{"compound": "amorphous-phase InGaZnO4", "system": "Ga atom (neighbours O at 1.79, 1.84 and 1.85 Å; nearest metal Zn at 2.97 Å; 2.17 Å from the defect) at an O vacancy holding one H (charge 0; as H on metal; the missing O was bonded to 2 Ga and 2 Zn; nearest metals Zn at 1.7 Å, Zn at 2.0 Å, Ga at 2.2 Å, Ga at 2.4 Å and Zn at 3.4 Å)", "method": "HSE06 on r²SCAN geometries", "remark": "not checked against measurements; a learned potential made the glass; this method's Ga and In couplings were 30 to 70% too small in two measured radicals; the isotropic part lacks core polarization; this form is never the stable one in HSE06", "isotropic hyperfine parameter for ⁶⁹Ga [MHz]": 648, "⁶⁹Ga hyperfine tensor eigenvalue closest to zero [MHz]": 591, "intermediate-magnitude principal value of the ⁶⁹Ga hyperfine tensor [MHz]": 599, "principal ⁶⁹Ga hyperfine coupling constant of largest magnitude [MHz]": 754}
{"compound": "capacitor at V = 0 (film: wurtzite Al0.86B0.14N (0001), both electrodes: VN (111) with V termination)", "system": "8 cation monolayers, zigzag-chain minority-cation order, rs-VN epitaxially strained to the film, single-domain state", "method": "spin-polarized r²SCAN+rVV10 on geometries relaxed without spin", "remark": "the same calculation in HSE06 missed its lab check; an interface reacted; sensitive to spin", "n-type Schottky barrier with polarisation pointing away from the interface [eV]": 2.18, "φBn at the interface where P points from the film into the electrode [eV]": 2.37, "hole barrier height for polarization directed away from the interface [eV]": 2.93, "hole Schottky barrier height with polarization pointing toward the interface [eV]": 2.74}
{"compound": "monoclinic ZrO2", "space_group": "P21/c", "system": "Hf on Zr's site next to Ti on Zr's site, charge -2, spin 1, about C1 symmetry, nucleus: Zr with 7 O at 1.98 to 2.32 Å, 3.93 Å from the atom with the most spin", "method": "hybrid DFT (HSE06)", "remark": "hardly checked against measurements for such a metal; the isotropic part lacks core polarization", "⁹¹Zr anisotropic hyperfine coupling constant b (A∥ = a + 2b) [MHz]": 0.36}
{"compound": "amorphous 3:1:1 indium-gallium-zinc oxide", "system": "In atom (bonded to 6 O; to 5 O without the defect; 2.48 Å from the defect) at interstitial H (charge -1; as a hydroxyl; nearest metals Ga at 2.4 Å, In at 2.5 Å, In at 2.6 Å, Ga at 2.9 Å and In at 3.1 Å)", "method": "DFT (r2SCAN)", "remark": "not checked against measurements; a learned potential made the glass; it may ionize in a larger cell; metals trap two of the electrons, and in HSE06 such forms are almost never as stable as charge +1; includes a lasting rearrangement of the glass; without the cell's charged background, about 0.2 eV higher per unit of positive charge; with the core hole its sign may differ", "initial-state In 1s core-level shift (CLS) from the mean In binding energy in the defect-free film [eV]": -0.05, "initial-state indium 1s core-electron binding energy minus that of the same atom without the defect [eV]": -0.50}
{"compound": "cleavage of the Zr–O bond by HF in water for the ZrF3-OZr(OH)3 cluster model of ZrO2", "system": "3 additional explicit water molecules, 1 M etchant, pathway in which the metal first binds the incoming group", "method": "LC-ωPBE-D3(BJ)/SMD//B3LYP-D4", "remark": "this method missed its lab check; the change with temperature is unreliable; the metal has fewer neighbors than in many solids, so may react far more easily than its film; the metal may hold too few waters; ωB97M-V's barriers on metals are below measured ones; forms with a further bridge, which can be much lower, were left out", "decadic logarithm of the Eyring–Polanyi rate per bond in s⁻¹ at 80 °C with etchant at 1 mol dm⁻³": 3.8}
{"compound": "reaction Sc(acac)3(g) + SiH4(g) → ScSi(s) + 9/4 CH3C(O)CHCCH2(g) + 15/4 CO(g) + 23/4 H2(g)", "system": "acac: acetylacetonate", "method": "rev-vdW-DF2", "remark": "this method missed its lab check, putting depositions too far uphill", "ΔE_rxn (electronic) [eV]": 14.67, "Gibbs free energy of reaction at 200 °C and 1 bar partial pressure of each gas [eV]": 6.46, "Gibbs free energy of reaction at 300 °C and 1 bar partial pressure of each gas [eV]": 5.02, "Gibbs free energy of reaction at 400 °C and 1 bar partial pressure of each gas [eV]": 3.57}
{"compound": "a shorted capacitor of wurtzite Al0.67Sc0.33N (0001) between W(110) electrodes", "system": "8 cation planes thick, ordered alloy with zigzag chains of the rarer cation, bcc W strained to fit the film, abrupt single-domain model, with 1 N added for each outermost cation at its top interface, polarized away from the top interface, at the interface that the polarization points toward", "method": "r²SCAN+rVV10", "remark": "not checked against measurements; an electrode reconstructed", "2D density of Sc(film)···W(electrode) close contacts [per nm²]": 18.1, "min. contact length (film Sc to electrode W) [Å]": 2.80, "mean interfacial bond length between film Sc and electrode W [Å]": 3.53}
{"compound": "bare Re(0001) surface", "system": "ordered monolayer of the thiol C4H10S (R-SH → RS* + ½ H2, R = butyl), 5.08 × 10¹⁴ molecules/cm², 1 per cell", "method": "rev-vdW-DF2", "remark": "this kind of calculation missed its lab check; such tilts were far too large", "angle between the chain axis and the surface normal [°]": 7}